Computed values

* α-cristobalite SiO2(101) with 4.9 F per nm², then modified (O replaced by 2 F: 0.6 per nm²), recoil ejection of SiF2 from the surface, kick along the outward normal to the group SiF2 as a whole, which has 2 Si-O bonds to the surface and whose Si lies 1.00 Å below the highest atom, 1.63 nm² cell at 0 K: r²SCAN mean length of its Si-O bonds to the surface (before the kick) 1.60 Å, mean Si-F bond length within the group (before the kick) 1.58 Å, total Bader charge of the group (before the kick) 1.61 e, Bader charge of the kicked Si (before the kick) 3.26 e, mean Bader charge of the O bonded to it (before the kick) -1.62 e
* the gas-phase addition Mo((CH3)3CN)2Cl2 + BCl3 → Mo(BCl2NC(CH3)3)((CH3)3CN)Cl3: transition-state theory with Eckart tunneling on PW6B95-D3(BJ)//ωB97X-D3(BJ) (remark: not checked against measurements; may be far slower at low pressure) log10 of the rate constant in cm³ molecule⁻¹ s⁻¹ (100 °C, high-pressure limit) -17.8, log10 of the rate constant in cm³ molecule⁻¹ s⁻¹ (200 °C, high-pressure limit) -17.5, log10 of the rate constant in cm³ molecule⁻¹ s⁻¹ (300 °C, high-pressure limit) -17.2, log10 of the rate constant in cm³ molecule⁻¹ s⁻¹ (400 °C, high-pressure limit) -17.0
* BH2 adsorbed on Mo(110) precovered with 2.3 acac per nm², 1.75 nm² cell, acac: acetylacetonate: rev-vdW-DF2 (remark: this method missed its lab check on clean surfaces; the layer rearranges into a higher form than its reference, and a lower one may exist; the layer has a lower arrangement that the search missed; the clean surface's cell may differ in width) change in adsorption energy from the clean surface (positive if weaker) 0.18 eV
* Ga₂O₃ with an amorphous structure, Ga atom (with a share of the trapped electrons; neighbours O at 1.83, 1.92 and 1.96 Å; nearest metal Ga at 2.51 Å; 1.61 Å from the defect) at an O vacancy (charge 0; the missing O was bonded to 3 Ga; nearest metals Ga at 1.6 Å, Ga at 1.6 Å, Ga at 2.7 Å, Ga at 3.1 Å and Ga at 3.6 Å): r²SCAN (remark: not checked against measurements; a learned potential made the glass; with the core hole its sign may differ) initial-state Ga 1s binding-energy shift (relative to its element's mean in the defect-free film) -0.43 eV, initial-state Ga 1s binding-energy shift (relative to the same atom without the defect) -0.30 eV
* Sb-site-doped InSb (F-43m) with 2.3×10²⁰ Bi atoms per cm³ (1.56% of that sublattice), non-SOC calculation, ordered array of charge-neutral dopants, undoped r2SCAN+rVV10 cell parameters: LAK on r²SCAN geometries (remark: not checked against measurements) number of free carriers per dopant in the host's bands 0.00
* a single W adatom on monolayer h-BN under 1.5% of biaxial tension: HSE06+D3(BJ)//r²SCAN+rVV10 (remark: the same calculation in r2SCAN+rVV10 missed its lab check on metal adatoms; D3's coefficients switch near this geometry; functionals disagree on its spin) adsorption energy from the free atom (negative if bound) -0.450 eV
* wurtzite Zn0.67Mg0.33O with Sc on 8.33% of the cation sites and compensating vacancies on 4.17% of the cation sites, stress-free, one quasi-random Zn26Mg16Sc4O48 cell, single domain: r²SCAN+rVV10 (remark: this method missed its lab check; uncertain, as one strain is very soft; functionals disagree widely) piezoelectric constant d33 106.9 pm/V
* HfZrO4 [Cmmm], Cu on Hf's site: r²SCAN (remark: this charge state isn't settled) Bader charge of the Cu atom (defect charge +3) 1.49 e, Bader charge of the Cu atom (defect charge +2) 1.49 e